| Compound | Symmetry | Method | Result |
|---|---|---|---|
| V5CuK4O15Cl | P4, tetragonal | r2SCAN | total magnetic moment per atom 0.04 μB/atom |
| ZnCd2Te2Se | Cmc2_1, orthorhombic | r2SCAN+SOC | intrinsic a-axis thermopower at 600 K -658 uV/K; intrinsic a-axis thermopower at 900 K -471 uV/K; thermopower S (undoped, b direction, 600 K) -750 uV/K; thermopower S (undoped, b direction, 900 K) -497 uV/K; undoped thermopower at 600 K with ∇T along c -852 uV/K; undoped thermopower at 900 K with ∇T along c -553 uV/K |